* beta-Cr2N (space group P-31m), O substituting for N (site 1 of 2), 1 in 9: DFT-PBEsol substitution energy E_sub -0.20 eV
* Al2GaInN4 (space group I-4), (100) slab, film thickness 11.4 Å: HSEsol theoretical lowest direct bandgap 1.244 eV
* WPbS4 (space group I4_1/a), (001) slab, film thickness 3.9 Å: DFT-r2SCAN (remark: doubtful: it includes the strain energy of another functional's geometry) specific surface energy 0.11 J m-2
* ordered InP0.5As0.5 (space group R3m), neutral phosphorus vacancy, biaxially strained by +3% in the (0001) plane ({111} in cubic notation), cell of 28 atoms: DFT-PBE mean radial displacement of the defect's first coordination shell (positive outward) -0.038 Å, largest displacement magnitude among host-lattice atoms 0.702 Å
* PtAuSn8 (space group C222), (100) surface, 12.9 Å film: optB86b-vdW (remark: doubtful: it includes the strain energy of another functional's geometry) specific surface energy 0.80 J m-2
* BP (space group R-3m), (11-20) slab, film thickness 9.7 Å: r2SCAN+D3(BJ)-ATM electron affinity 4.87 eV
* RbAsF6 (space group R-3), neutral fluorine vacancy, supercell size: 24 atoms: DFT-r2SCAN mean radial displacement of the defect's first coordination shell (positive outward) -0.042 Å, largest displacement magnitude among host-lattice atoms 0.193 Å
* BaSr2Ti3O9 (space group P-3m1), neutral O vacancy (site 2 of 2), 30-atom cell, from the pure elements: DFT-r2SCAN (remark: doubtful) formation energy 5.68 eV